Crystal & Symmetry & System & Method & Longest distance from Pt to its first shell of neighbours [Å] & Mean transverse strain [%] \\
\hline
PtCrO2 & C2/m & +2.4% uniaxial strain along [001] & DFT (PBEsol) & 2.029 & -0.913 \\